DFT results

1. FeHfF6 in #148: TM electronic density of states near the Fermi level (within about 0.2 eV) 0.932 states/eV per atom, spin polarization near the Fermi level -100 %, largest single-site spin moment (m_max) 3.701 Bohr magnetons
2. Sc6MgZnO2 in #225, (110)-plane biaxial strain: +0.8%: GGA-PBEsol electronic density of states near the Fermi level (within about 0.2 eV) 0.482 states/eV per atom, strain energy Es 1.493 meV/atom, mean in-plane stress σ∥ (positive = tensile) 1.746 GPa
3. V2MoNi in #123, external pressure of 3 GPa: HSE electronic density of states near the Fermi level (within about 0.2 eV) 0.904 states/eV per atom
4. TaAl8 in I4/mmm: MS2 electronic density of states near the Fermi level (within about 0.2 eV) 0.564 states/eV per atom
5. TiB2 in #166: r²SCAN electronic density of states near the Fermi level (within about 0.2 eV) 0.327 states/eV per atom
6. TaTi6 in #139: DFT-LDA electronic density of states near the Fermi level (within about 0.2 eV) 2.107 states/eV per atom
7. Ru7Al in #139: HSE12 electronic density of states near the Fermi level (within about 0.2 eV) 0.637 states/eV per atom
8. CoNiAuAgSn4 in Cm: optB88-vdW electronic density of states near the Fermi level (within about 0.2 eV) 0.571 states/eV per atom
9. B8 AlAs, +2% strain along [0001], no Poisson relaxation: OFR2 electronic density of states near the Fermi level (within about 0.2 eV) 0.223 states/eV per atom, mean Fermi velocity ⟨vF⟩ 5.995 10⁵ m/s, strain energy Es 2.811 meV/atom, tension-positive uniaxial stress 2.739 GPa
10. Hf2GeAs3 in #115: WC electronic density of states near the Fermi level (within about 0.2 eV) 0.323 states/eV per atom
11. MoPt2-type VNi2, [010], [100] shear strain component = +4.5%: HSE electronic density of states near the Fermi level (within about 0.2 eV) 0.598 states/eV per atom, mean Fermi velocity ⟨vF⟩ 5.051 10⁵ m/s, strain energy Es 8.888 meV/atom, τ 5.730 GPa
12. RuCu3Co5 in #119: GGA-PBEsol electronic density of states near the Fermi level (within about 0.2 eV) 1.008 states/eV per atom, spin polarization near the Fermi level -27.40 %, largest single-site spin moment (m_max) 1.762 Bohr magnetons
13. Ta5Ti3 in #123: r2SCAN-L electronic density of states near the Fermi level (within about 0.2 eV) 1.902 states/eV per atom
14. Mn5Ga in #65: r²SCAN (remark: doubtful) electronic density of states near the Fermi level (within about 0.2 eV) 0.841 states/eV per atom, spin polarization near the Fermi level 24.14 %, largest single-site spin moment (m_max) 3.105 Bohr magnetons
15. V5Se4 in #87: vdW-DF3-opt2 electronic density of states near the Fermi level (within about 0.2 eV) 0.767 states/eV per atom
16. La2Ni3 in #64, ε_[001] = +2%, uniaxial: r²SCAN electronic density of states near the Fermi level (within about 0.2 eV) 0.803 states/eV per atom, strain energy Es 0.828 meV/atom, tension-positive uniaxial stress 0.691 GPa
17. Ta4N5 in I4/m, -3% biaxial strain in the (100) plane, other dimensions held: MS1 electronic density of states near the Fermi level (within about 0.2 eV) 0.161 states/eV per atom
18. Ca2TaCo4Si3 in #115: MS-B86bl electronic density of states near the Fermi level (within about 0.2 eV) 0.679 states/eV per atom
19. Mo3Pt5 in #25, ε_[100] = +3.6%, uniaxial: AM05 electronic density of states near the Fermi level (within about 0.2 eV) 0.866 states/eV per atom
20. In3GaAs3P in #123: DFT-LDA electronic density of states near the Fermi level (within about 0.2 eV) 0.556 states/eV per atom
21. Al3As2Sb in #71: SCAN electronic density of states near the Fermi level (within about 0.2 eV) 0.314 states/eV per atom
22. MnAl6Sn2 in #189: WC electronic density of states near the Fermi level (within about 0.2 eV) 0.297 states/eV per atom, spin polarization near the Fermi level 1.65 %, largest single-site spin moment (m_max) 0.626 Bohr magnetons
23. Zr2Ta3NbN2 in P4mm: HSE electronic density of states near the Fermi level (within about 0.2 eV) 0.462 states/eV per atom
24. SrIrFe in #74: GGA-PBEsol electronic density of states near the Fermi level (within about 0.2 eV) 0.857 states/eV per atom, spin polarization near the Fermi level -48.88 %, GH 45.54 GPa, Young's modulus (Voigt–Reuss–Hill average) 120.3 GPa, largest single-site spin moment (m_max) 2.554 Bohr magnetons, Poisson's ratio (Voigt–Reuss–Hill average) 0.321